Simulation summary

Calculations on a neutral vacant silicon site in Al3RhSc2YSi2 (space group Amm2, no. 38) (36-atom cell, μi = μi(pure element)) with r²SCAN+D3(BJ)+SOC (remark: doubtful: it includes the strain energy of another functional's geometry) yield a defect formation energy of 2.8 eV.